Computed values

Q: What does r2SCAN give for SrCaZnP₂ (space group Cmc2₁)?
A: The powder SHG coefficient is 15.9 pm/V, the d_max for E(2ω) ∥ E(ω) is 23.8 pm/V and the Miller coefficient is 0.043 pm/V.

Q: What does r2SCAN give for HP3-silicon(IV) sulfide (at 600 kelvin)?
A: The upper cut-off frequency enclosing 50% of the integrated spectral thermal conductivity κ(ω) is 75 cm^-1 and the upper cut-off frequency enclosing 90% of the integrated spectral thermal conductivity κ(ω) is 195 cm^-1.

Q: What does r2SCAN give for Li₃SrMnN₃ (space group R-3) (at 300 kelvin)?
A: The phonon thermal conductivity in the a direction inside one 100 nm grain is 3.2 W m⁻¹ K⁻¹, the grain-interior phonon thermal conductivity parallel to b at 100 nm grain size is 3.2 W m⁻¹ K⁻¹ and the κL ∥ c (within one 100 nm grain) is 2.6 W m⁻¹ K⁻¹.

Task: estimate the r2SCAN+rVV10 result for ferrielectric copper indium phosphorus sulfide.
Answer: formation energy from the elements -0.45 eV per atom

Task: estimate the r2SCAN result for Cu₂BeSnS₄ (space group I-42m) (at 600 kelvin).
Answer: lattice thermal conductivity κL in the a direction 3.2 W m⁻¹ K⁻¹, lattice thermal conductivity κl in the b direction 3.2 W m⁻¹ K⁻¹ and κ_lat (c axis) 3.1 W m⁻¹ K⁻¹

Q: What does r2SCAN+rVV10 give for CsCl-type stannous telluride (remark: has imaginary modes)?
A: The minimum phonon frequency (negative if imaginary) is -64 cm^-1 and the high-frequency edge of the phonon DOS is 106 cm^-1.

Q: What does r2SCAN give for Ba3Sc2Ge4O14 (space group C2) (remark: signs depend on the cell's orientation)?
A: The d14 is 2.8 pC/N, the d16 is -6.8 pC/N, the d21 is -5.2 pC/N, the d22 is 6.3 pC/N, the d23 is -1.9 pC/N and the d25 is 2.7 pC/N.

Q: What does HSE06 + spin-orbit coupling give for mobile electrons in Sr₆CdSn(BO₃)₆ (space group R-3)?
A: The Seebeck coefficient α for a doping density of 1e+18/cm³ at room temperature is -420 μV/K, the Seebeck coefficient α for a doping density of 1e+19/cm³ at room temperature is -228 μV/K and the Seebeck coefficient α for a doping density of 1e+20/cm³ at room temperature is -77 μV/K.

Q: What does r2SCAN give for monoclinic Nb₆C₅?
A: The average Nb vibrational frequency ωav is 213 cm^-1 and the average C vibrational frequency ωav is 587 cm^-1.

Task: estimate the PBEsol + spin-orbit coupling result for ZrGeSb (space group P4/nmm).
Answer: unscreened plasma frequency 4.3 eV, rms electron speed at EF 0.65 ×10⁶ m/s, sum of the spin-up and spin-down DOS at the Fermi energy 0.34 per eV per atom, total e–ph coupling constant 0.31, transport EPC parameter 0.33 and median phonon energy weighted by α_tr²F(ω)/ω 20 meV

Task: estimate the r2SCAN result for CuBO₂ (space group I-42d) (at 300 kelvin).
Answer: upper cut-off frequency enclosing 50% of the integrated spectral thermal conductivity κ(ω) 107 cm^-1 and upper cut-off frequency enclosing 90% of the integrated spectral thermal conductivity κ(ω) 586 cm^-1

Task: estimate the PBEsol on HSE06 bands + spin-orbit coupling result for holes in cristobalite-like germanium(IV) selenide (space group I-42d).
Answer: carrier drift mobility in the a direction at room temperature 48 cm2/V·s and c-axis drift mobility (300 K) 88 cm2/V·s

Q: What does r2SCAN+rVV10 give for YInBr₆ (space group C2)?
A: The mean on-site interatomic force constant (IFC) for Y is 136 N/m, the mean on-site interatomic force constant (IFC) for In is 128 N/m and the mean on-site interatomic force constant (IFC) for Br is 66 N/m.

Q: What does r2SCAN give for Pb₂O(SeO₄) (space group C2/m)?
A: The ε∞ is 4.09, the ionic dielectric constant is 21.6, the refractive index (RI) is 2.02, the linear birefringence is 0.101, the reflectance R (hν < Eg) is 0.114 and the electronic polarizability is 16.1 Å³ per formula unit.

Task: estimate the r2SCAN result for LiCaSb (space group Pnma).
Answer: pressure coefficient of the highest-frequency mode 14.8 cm-1/GPa, mode gamma of the highest-energy phonon 1.51, minimum mode Grüneisen parameter γ_min (ω ≥ 50 cm-1) 0.7 and K 37 GPa

Q: What does r2SCAN give for BaFe₂OS₂ (space group Pmmn) (at 300 kelvin)?
A: The κL is 4.3 W m⁻¹ K⁻¹, the κ_lat without phonon-isotope scattering is 4.3 W m⁻¹ K⁻¹, the lattice thermal conductivity including grain-boundary scattering (100 nm grains) is 2.7 W m⁻¹ K⁻¹, the phonon thermal diffusivity is 2.4 mm²/s, the constant-volume heat capacity is 1.82 MJ/(m³ K) and the heat-capacity-weighted anharmonic phonon linewidth as a percentage of frequency is 1.9.